Formula & Symmetry & Theory & Formation enthalpy [eV atom⁻¹] & experiment \\
\hline
AgAlTe$_2$ & I$\bar{4}$2d, no. 122 & BLYP & -0.5 & - \\
Nd$_{10}$OSe$_{14}$ & I4$_1$/acd, no. 142 & PBE+D3 & -2.0 & - \\
CuLa$_3$O$_2$S$_3$ & Pnma, no. 62 & rev-vdW-DF2 & -2.6 & - \\
AuHf$_2$ & I4/mmm, no. 139 & BLYP & -0.5 & - \\
YFe3 & R-3m & r2SCAN & 0.0 & - \\
B2 AlPd & - & r2SCAN0 & -1.1 & AlPd (phase not stated): formation enthalpy = -180 kJ/mol \\
CrOCl & Pmmn & vdW-DF-cx & -1.7 & formation enthalpy = -139 kcal/mol \\
Bi2I4O13 & P212121 & PBE+D3 & -0.6 & - \\
Cs2Hg3S4 & Ibam & B3LYP & -0.6 & - \\
T′-neodymium cuprate & I4/mmm & PBEsol & -2.6 & - \\
zincblende HgSe & F$\bar{4}$3m, no. 216 & r2SCAN & -0.2 & formation enthalpy = -58.6 kJ/mol (sphalerite) \\
Au$_2$K$_2$S$_4$Sn & P$\bar{1}$, no. 2 & PBE & -0.7 & - \\